Simulation summary

K4SeS5 [Cm] by r2SCAN (remark: doubtful) → hole effective mass (harmonic mean over directions) 2.418 m_e
Mg5STe4 [I-4] by r2SCAN+rVV10 → hole effective mass (harmonic mean over directions) 0.632 m_e
MgCs2IBr3 [Immm] by PBEsol → hole effective mass (harmonic mean over directions) 1.009 m_e, G_Hill 6.58 GPa, Hill-averaged Young's modulus 17.35 GPa, ω_max(Γ) of the simulation cell 220.8 cm^-1, energy of mixing ΔE_mix (reference states: Cs2MgBr4 and Cs2MgI4, both in space group I4/mmm) 27.11 meV/atom, ν_H 0.319
AgKCsSb [Ama2] by vdW-DF3-opt2 (remark: doubtful) → hole effective mass (harmonic mean over directions) 2.567 m_e
AlGaSc2N4 [P3m1] by LDA+SOC → hole effective mass (harmonic mean over directions) 3.167 m_e, G_Hill 64.56 GPa, Hill-averaged Young's modulus 172.3 GPa, elastic stiffness coefficient c11 280.4 GPa, elastic stiffness coefficient c12 125.7 GPa
Ta4Sr2Ca5BaO18 [P-6] by r2SCAN (remark: doubtful) → hole effective mass (harmonic mean over directions) 3.614 m_e
SnCaTe2 [P4/mmm] by OFR2 → hole effective mass (harmonic mean over directions) 0.041 m_e
AgRbPo [P4/nmm] by r2SCAN (remark: doubtful) → hole effective mass (harmonic mean over directions) 0.249 m_e
Al2Ga2InP5 [Imm2] by PBEsol → hole effective mass (harmonic mean over directions) 0.281 m_e, G_Hill 44.65 GPa, Hill-averaged Young's modulus 113.3 GPa, ν_H 0.269, Vickers hardness predicted by an empirical model 6.742 GPa
Al4SrBaO8 [P1] by r2SCAN (remark: doubtful) → hole effective mass (harmonic mean over directions) 7.020 m_e
BiLaRbKSe4 [P2/m] by PBEsol (remark: doubtful) → hole effective mass (harmonic mean over directions) 0.809 m_e
YGaTe2 [Amm2] by PBEsol (remark: doubtful: the gap is so narrow that the bands may be inverted) → hole effective mass (harmonic mean over directions) 0.226 m_e